DFT results

1. AuCdSb (space group F-43m), (100) surface: RPBE H adsorption energy (RPBE) 0.29 eV, E_ads of OOH (RPBE) 3.906 eV, ΔE(*H) − ΔE(*OOH) (GGA-RPBE) -3.61 eV
2. (211)-oriented FeB-type manganese monoboride surface (space group No. 62): DFT-r2SCAN specific surface energy 2.7 J/m²
3. UPt2Ga (space group No. 62): DFT-r2SCAN volume per atom 19 Å³/atom
4. (110)-oriented Nb4VZnSb2 surface (space group No. 140): DFT-r2SCAN specific surface energy 1.6 J/m²